DFT results

Q: What does Stillinger-Weber (force field) give for Zn4Te3S (P-43m) (-2.4% biaxial strain in the (001) plane, other dimensions held)?
A: The E_strain is 17.87 meV atom⁻¹ and the mean in-plane stress (negative in compression) is -5.034 GPa.

Q: What does DFT-PBE give for La2ScTiO6 (P4/mmm) (at 4.5 GPa) (remark: doubtful)?
A: The net spin moment is 0.03 μ_B/atom.